{"formula": "HfZr3N4", "sg": "R-3m", "xc": "DFT-PBEsol", "cell parameter a [angstrom]": 3.206, "unit-cell parameter c [angstrom]": 31.52, "mass density [g/cm³]": 9.025, "mean nearest-neighbor separation [angstrom]": 2.258, "shortest Hf nearest-neighbour distance [angstrom]": 2.237, "d_max from Hf to its first coordination shell [angstrom]": 2.237}
{"formula": "AuScSn2O6", "sg": "Pmm2", "xc": "DFT-PBEsol", "cell parameter a [angstrom]": 3.984, "unit-cell parameter b [angstrom]": 8.515, "unit-cell parameter c [angstrom]": 3.975, "mass density [g/cm³]": 7.086, "mean nearest-neighbor separation [angstrom]": 2.031, "shortest Au nearest-neighbour distance [angstrom]": 2.080}
{"formula": "SbTaS4", "sg": "Cm", "case": "pressurized to 3 GPa", "xc": "PBE+D3(BJ)", "cell parameter a [angstrom]": 11.50, "unit-cell parameter b [angstrom]": 3.388, "unit-cell parameter c [angstrom]": 6.249, "mass density [g/cm³]": 5.994, "mean nearest-neighbor separation [angstrom]": 2.471, "shortest Ta nearest-neighbour distance [angstrom]": 2.402}
{"formula": "VTa2NbN4", "sg": "P3m1", "case": "at 1.5 GPa", "xc": "DFT-r2SCAN", "cell parameter a [angstrom]": 3.111, "unit-cell parameter c [angstrom]": 11.75, "mass density [g/cm³]": 9.471, "mean nearest-neighbor separation [angstrom]": 1.933, "shortest Nb nearest-neighbour distance [angstrom]": 1.980, "d_max from Nb to its first coordination shell [angstrom]": 2.114}
{"formula": "CuZn2GaSe4", "sg": "R3m", "case": "+1% isotropic strain within the (0001) plane", "xc": "DFT-r2SCAN", "cell parameter a [angstrom]": 4.055, "unit-cell parameter c [angstrom]": 38.77, "mass density [g/cm³]": 5.232, "mean nearest-neighbor separation [angstrom]": 2.414, "shortest Se nearest-neighbour distance [angstrom]": 2.372, "d_max from Se to its first coordination shell [angstrom]": 2.642}
{"formula": "CoFe", "sg": "Cmmm", "case": "-3% isotropic strain within the (001) plane", "xc": "DFT-PBEsol", "cell parameter a [angstrom]": 2.705, "unit-cell parameter b [angstrom]": 3.881, "unit-cell parameter c [angstrom]": 4.040, "mass density [g/cm³]": 8.986, "mean nearest-neighbor separation [angstrom]": 2.365, "shortest Co nearest-neighbour distance [angstrom]": 2.365, "experiment": "unstrained CoFe (wairauite, Pm-3m): density 8.23 g/cm³ (calculated from X-ray cell)"}
{"formula": "MgZnO2", "sg": "Pmc21", "case": "[100] axis strained uniaxially by +1%", "xc": "DFT-r2SCAN", "cell parameter a [angstrom]": 3.297, "unit-cell parameter b [angstrom]": 5.591, "unit-cell parameter c [angstrom]": 5.135, "mass density [g/cm³]": 4.269, "mean nearest-neighbor separation [angstrom]": 1.967, "shortest Mg nearest-neighbour distance [angstrom]": 1.963}
{"formula": "ZrPtS4", "sg": "P2/c", "case": "pressurized to 2 GPa", "xc": "PBE+D3(BJ)", "cell parameter a [angstrom]": 5.498, "unit-cell parameter b [angstrom]": 6.827, "unit-cell parameter c [angstrom]": 6.114, "mass density [g/cm³]": 6.002, "mean nearest-neighbor separation [angstrom]": 2.434, "shortest S nearest-neighbour distance [angstrom]": 2.392}
{"formula": "TlTaO4", "sg": "Cmc21", "case": "-0.8% isotropic strain within the (001) plane", "xc": "DFT-PBE", "cell parameter a [angstrom]": 3.724, "unit-cell parameter b [angstrom]": 16.28, "unit-cell parameter c [angstrom]": 5.600, "mass density [g/cm³]": 8.792, "mean nearest-neighbor separation [angstrom]": 2.036, "shortest Tl nearest-neighbour distance [angstrom]": 2.275}
{"formula": "InGa3P4", "sg": "R3m", "case": "-1.2% uniaxial strain along [1-100]", "xc": "DFT-PBE", "cell parameter a [angstrom]": 3.939, "unit-cell parameter c [angstrom]": 39.11, "mass density [g/cm³]": 4.214, "mean nearest-neighbor separation [angstrom]": 2.398, "shortest P nearest-neighbour distance [angstrom]": 2.371, "d_max from P to its first coordination shell [angstrom]": 2.568}
{"formula": "PbSnI6", "sg": "R3", "case": "-0.8% uniaxial strain along [11-20]", "xc": "r²SCAN+D3(BJ)", "cell parameter a [angstrom]": 7.632, "unit-cell parameter c [angstrom]": 20.18, "mass density [g/cm³]": 5.352, "mean nearest-neighbor separation [angstrom]": 2.930, "shortest I nearest-neighbour distance [angstrom]": 2.885, "d_max from I to its first coordination shell [angstrom]": 3.244}
{"formula": "TiZr2TaSe8", "sg": "C2/m", "case": "+0.75% isotropic strain within the (100) plane", "xc": "PBE+D3(BJ)", "cell parameter a [angstrom]": 24.78, "unit-cell parameter b [angstrom]": 3.624, "unit-cell parameter c [angstrom]": 6.279, "mass density [g/cm³]": 6.349, "mean nearest-neighbor separation [angstrom]": 2.631, "shortest Se nearest-neighbour distance [angstrom]": 2.588}
{"formula": "SnGeSi4", "sg": "Imm2", "xc": "DFT-PBEsol", "cell parameter a [angstrom]": 3.987, "unit-cell parameter b [angstrom]": 3.993, "unit-cell parameter c [angstrom]": 17.02, "mass density [g/cm³]": 3.721, "mean nearest-neighbor separation [angstrom]": 2.420}
{"formula": "Ga4PAs3", "sg": "Pm", "case": "pressurized to 1.5 GPa", "xc": "DFT-PBEsol", "cell parameter a [angstrom]": 6.467, "unit-cell parameter b [angstrom]": 3.924, "unit-cell parameter c [angstrom]": 6.793, "mass density [g/cm³]": 5.150, "mean nearest-neighbor separation [angstrom]": 2.388, "shortest As nearest-neighbour distance [angstrom]": 2.414}
{"formula": "CoNiSi2", "sg": "P21", "case": "+2% uniaxial strain along [001]", "xc": "DFT-PBE", "cell parameter a [angstrom]": 4.430, "unit-cell parameter b [angstrom]": 4.438, "unit-cell parameter c [angstrom]": 4.557, "mass density [g/cm³]": 6.443, "mean nearest-neighbor separation [angstrom]": 2.342, "shortest Ni nearest-neighbour distance [angstrom]": 2.359}
{"formula": "AuGaTe2", "sg": "P3m1", "xc": "DFT (LDA)", "cell parameter a [angstrom]": 4.392, "unit-cell parameter c [angstrom]": 7.055, "mass density [g/cm³]": 7.353, "mean nearest-neighbor separation [angstrom]": 2.636, "shortest Te nearest-neighbour distance [angstrom]": 2.590, "d_max from Te to its first coordination shell [angstrom]": 2.752}